Calculated properties

DFT (r2SCAN) predicts that a (130)-oriented surface of Hg5O4Cl2 (#72) (top layer Cl, then HgO2, from the bulk band edges) has an EA of 6.0 eV.